compound & method & remark & result \\
\hline
Si0.09375Ge0.90625/Si on Si0.46875Ge0.53125(110) & HSE06 + spin-orbit coupling & - & conduction band step from the first layer to the second layer -0.440 eV; valence band step from the second layer to the first layer 0.706 eV; computed band gap of the first layer 0.699 eV; computed band gap of the second layer 0.965 eV \\
interface of Ba0.5Ca0.5Zr0.75Hf0.25O3 with KNbO3 grown on KTaO3(001) & a dielectric-dependent hybrid + spin-orbit coupling & this method failed a lab check: barrier for electrons & conduction band step from the first layer to the second layer -2.310 eV \\
interface of GaAsP (P content 12.5%) with MgSTe (Te content 6.25%) grown on Ge(110) & HSE06 + spin-orbit coupling & this method failed a lab check: barrier for electrons & conduction band step from the first layer to the second layer 0.451 eV \\
interface of LaAl0.75Y0.25O3 with PbTiO3 grown on SrTiO3(001) & a dielectric-dependent hybrid + spin-orbit coupling & this method failed a lab check: barrier for electrons & conduction band step from the first layer to the second layer -2.878 eV \\